[HSE06 hybrid DFT] Ge₂Si (space group I4₁/amd), (110) biaxial strain, ε = -1%: calculated energy gap = 0.95 eV
[r2SCAN-L] Nb4TiCN4 (space group P-6m2): calculated energy gap = 0.00 eV
[LAK] BaCrNiAs2 (space group I-4m2) (remark: doubtful): calculated energy gap = 0.00 eV
[r2SCAN0] Ba₃Sc₄O₉ (space group R3), same cell size and shape as Ba₃Lu₄O₉: calculated energy gap = 5.76 eV